BaCaLa2Se4 [P2/m] by r²SCAN+rVV10 => quadrupole coupling size (Ca) 0.255 MHz, highest NQR line (Ca) 0.052 MHz
Rb$_2$BaUTe$_4$ [P2/m] by r²SCAN+rVV10 => distance to the next valence band of its spin 0.34 eV
Mo$_2$Ga$_4$Al$_3$ [C2/m] by r2SCAN => permittivity at 633 nm (ε1) 18, permittivity at 633 nm (ε2) 16
Ho$_6$Ni$_2$Ga [Immm] by r2SCAN => elastic constant (C44) 30.4 GPa, elastic constant (C55) 22.9 GPa, elastic constant (C66) 26.8 GPa
GdMnGe$_2$O$_7$ [Cmme] by r²SCAN+U shifted to the HSE06 gap => refractive index at long wavelengths 1.95, electronic permittivity 3.81, refractive index at 589 nm 1.99, birefringence at long wavelengths 0.117, birefringence at 589 nm 0.129, Abbe number 34
LiAgPdCl$_6$ [P4$_2$nm] by r²SCAN with spin–orbit coupling => valence spin splitting 8 meV, conduction spin splitting 0.00 meV, conduction spin splitting coefficient α 0.15 eV Å
EuZrAs$_2$ [R$\bar{3}$m] by r2SCAN => unscreened plasma energy of free electrons 1.95 eV, least unscreened plasma energy over polarisations 1.39 eV, lowest plasmon 16.32 eV, sunlight absorbed by an opaque piece 58 %, daylight through a 10 nm film 35 %, width of hyperbolic range 0.00 eV
In$_2$TeSe$_4$ [I4/m] by r²SCAN+rVV10 => bulk modulus 25 GPa
C$_{22}$H$_{28}$Cd$_2$Cl$_2$N$_4$O$_6$ [P$\bar{1}$] by r²SCAN+rVV10 => shear modulus 4.9 GPa, Young's modulus 12.9 GPa, Poisson ratio 0.33, density 1.82 g/cm³, hydrostatic bulk modulus 11.9 GPa, universal anisotropy index 4.4
Sc$_{10}$In$_3$Bi$_3$ [P$\bar{6}$2m] by r2SCAN => states at Fermi level with spin-orbit coupling 0.47 per eV per atom
CaMg$_2$Al$_2$N$_4$ [Cm] by r2SCAN => gap slope with pressure 40.6 meV/GPa, computed gap slope with log volume -5.63 eV, computed least direct gap slope with log volume -5.87 eV, hydrostatic bulk modulus 139 GPa
GaCrCl$_2$F [P4/mmm] by r²SCAN+U => volume 20.4 Å³/atom
CuAuBe$_4$ [F$\bar{4}$3m] by r2SCAN => computed band gap with spin-orbit coupling 0.00 eV
SrIrCuAl$_5$ [Imm2], 193Ir Mössbauer spectrum by r2SCAN => isomer shift against Ir metal (Ir) 1.08 mm/s
Al2Pd2Ce [#129] by r2SCAN => log moment slope with log volume 0.54, hydrostatic bulk modulus 101 GPa
Mg$_2$PtZn [Cmcm] by r2SCAN => colour CIELAB (L*) 86, colour CIELAB (a*) -3, colour CIELAB (b*) 4, colour CIELAB (C*) 5
BaAgBr3 [C2/m] by r²SCAN+rVV10 => mean electron mass 0.37 m_e
Ba$_4$GaNb$_3$O$_{12}$ [Im$\bar{3}$m] by r2SCAN => permittivity at 633 nm (ε1) 2.8, permittivity at 633 nm (ε2) 0.16
Li$_2$SeO$_4$·H$_2$O [P2$_1$] by r²SCAN shifted to the HSE06 gap => refractive index at long wavelengths 1.56, electronic permittivity 2.44, refractive index at 589 nm 1.57, birefringence at long wavelengths 0.023, birefringence at 589 nm 0.023, Abbe number 61
Ba3LaY2Cu6O14 [Fmm2] by r2SCAN => net moment 0.00 μB/atom
EuB$_4$O$_7$ [Pmn2$_1$] by r2SCAN => elastic constant (C44) 118 GPa, elastic constant (C55) 135 GPa, elastic constant (C66) 131 GPa
Sc$_{12}$FeIn$_3$ [Cmmm] by r2SCAN => states at the Fermi level per eV per atom of its element (Sc 3d) 0.71, states at the Fermi level per eV per atom of its element (Fe 3d) 0.59, states at the Fermi level per eV per atom of its element (In 5s) 0.007, states at the Fermi level per eV per atom of its element (In 5p) 0.20
PdPt$_{14}$As [Amm2] by r2SCAN => states at Fermi level with spin-orbit coupling 1.04 per eV per atom
Ti$_4$SnO$_{10}$ [P$\bar{1}$] by r2SCAN => electrons per atom (filled shells, Ti 3d) 1.9, band centre from the valence band top (filled shells, Ti 3d) -3.58 eV, electrons per atom (filled shells, Sn 5s) 0.6, band centre from the valence band top (filled shells, Sn 5s) -6.89 eV, electrons per atom (filled shells, Sn 5p) 0.8, band centre from the valence band top (filled shells, Sn 5p) -4.51 eV